Computed values

With r2SCAN with HSE06 band edges, we obtain for a chromium dopant on a titanium site in TiBa2O4 (space group No. 14) (remark: Its formation energy is below zero at every Fermi level, so either the crystal takes up this defect in bulk, or a competing phase that would limit it isn't listed) a zero-phonon line (ZPL) for electron capture at q = +1 of 2.98 eV, a Franck–Condon relaxation energy on electron trapping by the +1 charge state of 1.00 eV, an average vibrational quantum for electron capture by a centre of charge +1 of 87 meV, a lower limit of the Huang-Rhys parameter for electron capture at q = +1 of 11.5, a classical ΔEb for nonradiative electron capture at charge +1 of 0.98 eV and a PL peak position for radiative electron capture by the +1 charge state of 1.98 eV.
With r2SCAN, we obtain for the (11-26) surface of Ca3Pd2 (space group R-3) (ending in Ca (out of Ca3Pd) over Ca2Pd (out of Ca3Pd) and Ca3Pd4) a displacement of surface calcium atoms away from the middle of the slab of -0.21 Å.
With HSE06, we obtain for AlKH4P4O14 (010) (space group No. 2) (outermost layer half a plane of KH2, subsurface O, from the bulk band edges) an ionization potential of 7.67 eV.
Calculations on an indium dopant on a tin site in ilmenite-type SnTiO3 (space group No. 148) (in the growth limit that most favours this defect) with r2SCAN+rVV10 with HSE06 band edges (remark: further charges may be stable) yield an energy of formation for net charge 0 with the electron chemical potential at the VBM of 1.04 eV and an energy of formation for net charge -1 with the electron chemical potential at the VBM of 1.29 eV.
With HSE06, we obtain for Sn2Se3S (space group No. 6) a calculated monolayer band gap of 1.53 eV.
Calculations on a fluorine dopant on an oxygen site in X2 phase Y2SiO5 (at (0.09, 0.5, 0.14), Wyckoff 8f) with r2SCAN with HSE06 band edges yield a (+1/-1) charge transition level above the VBM of 4.92 eV and a (+1/-1) charge transition level below the CBM of 1.59 eV.
With r2SCAN, we obtain for a random substitutional alloy of Sc0.25Y0.75VO4 (space group No. 88) a formation energy from the elements of -3.22 eV per atom.
Calculations on Pd5Y2Si2 (101) (space group No. 123) (outermost layer Pd, subsurface Pd and Si) with r2SCAN yield a WF of 4.28 eV.
With r2SCAN, we obtain for Ba2Si (101) (space group No. 62) (outermost layer Ba, subsurface Si, from the bulk band edges) a CBM depth below vacuum of 2.09 eV.
With r2SCAN with HSE06 band edges, we obtain for a vacant tantalum site in Sn2PtRuTa2 (space group No. 122) an emission FWHM at room temperature for hole capture in charge state -2 of 0.18 eV.
Calculations on a nitrogen dopant on an oxygen site in double perovskite PtZnLa2O6 (Wyck. 4e, frac. coords [0.26, 0.7, 0.05]) with DD-RSH-CAM yield a (+1/0) charge transition level above the VBM of 1.48 eV, a donor ionization energy (+1/0) of 2.79 eV, an acceptor ionization energy (0/-1) of 2.28 eV and a (0/-1) charge transition level below the CBM of 1.98 eV.
With HSE06, we obtain for the (011) surface of Sr3Si4P6 (space group P21/m) (ending in Sr over Sr and SiP2, from the bulk band edges) a CBM depth below vacuum of 2.96 eV.
Calculations on Eu on Zn's site in Zn2As2O7 (space group C2/c) (site 8f at 0.16 0.32 0.17) with r2SCAN with HSE06 band edges yield a zero-phonon line (ZPL) for hole capture at q = 0 of 3.13 eV, an E_rel (h⁺ capture at q = 0) of 0.53 eV, an average phonon energy for hole capture in charge state 0 of 68 meV, a S (Huang–Rhys, lower bound) for h⁺ capture at q = 0 of 7.8, a classical barrier ΔEb for non-radiative hole capture in the 0 charge state of 3.18 eV and an emission maximum assuming radiative hole capture by a center of charge 0 of 2.60 eV.
With r2SCAN+rVV10 with HSE06 band edges, we obtain for C on As's site in CaAl2Si2-type BaMg2As2 (space group P-3m1) a number of unpaired electrons in the 0 charge state of 1 and a number of unpaired electrons in the -1 charge state of 0.00.
Calculations on the (010) surface of Cs4MnAs2S8 (space group P-1) (ending in Cs over 2 S, from the bulk band edges) with HSE06 yield a CBM depth below vacuum of 1.74 eV.
With r2SCAN+rVV10, we obtain for the (100) surface of K2SnBr6 (space group P4/mnc) (ending in half a plane of Br over half a plane of Br and K2SnBr2) a surface energy per unit area of 0.18 J/m2.
Calculations on a lithium dopant on a magnesium site in olivine Mg2GeO4 (crystallographic site 4a located at 0, 0, 0) with r2SCAN with HSE06 band edges (remark: further charges may be stable) yield a zero-phonon line (ZPL) for electron capture at q = 0 of 3.69 eV, a Franck–Condon relaxation energy on electron trapping by the 0 charge state of 1.22 eV, an average vibrational quantum for electron capture by a centre of charge 0 of 64 meV, a lower limit of the Huang-Rhys parameter for electron capture at q = 0 of 19.0, a classical ΔEb for nonradiative electron capture at charge 0 of 1.25 eV and a PL peak position for radiative electron capture by the 0 charge state of 2.47 eV.
With HSE06, we obtain for Cd2SeS (001) (space group No. 122) (outermost layer half a plane of Cd, subsurface SeS, from the bulk band edges) an ionization potential of 6.05 eV.
Calculations on Cu2SrAs2 (103) (space group No. 139) (outermost layer Cu, subsurface As) with r2SCAN yield an isotropic surface stress f (tensile positive) of 1.3 N/m.
With HSE06, we obtain for a nitrogen dopant on an oxygen site in Al3GaO6 (space group No. 2) (on the 2i (0.26, 0.51, 0.0) site) an emission FWHM at room temperature for hole capture in charge state -1 of 0.77 eV.
Calculations on Va_S migration in Zn4SeS3 (space group No. 215) (ion charge: -2, path: the easiest) with HSE06 on a learned potential's paths yield a migration barrier of 1.58 eV.
With r2SCAN with HSE06 band edges, we obtain for a lithium dopant on a strontium site in Ga6Sr5O14 (space group No. 14) (Wyck. 4e, frac. coords [0.16, 0.09, 0.47]) (remark: further charges may be stable) an acceptor ionization energy (0/-1) of 1.35 eV and a (0/-1) charge transition level below the CBM of 3.41 eV.
Calculations on CoLaSeO6 (10-10) (space group No. 149) (outermost layer LaO2, subsurface Se, from the bulk band edges) with r2SCAN+U yield an ionization potential of 4.49 eV.
With r2SCAN, we obtain for Cu2Mg2Sr3As4 (10-12) (space group No. 164) (outermost layer half a plane of Sr, subsurface Cu, from the bulk band edges) a CBM depth below vacuum of 2.03 eV.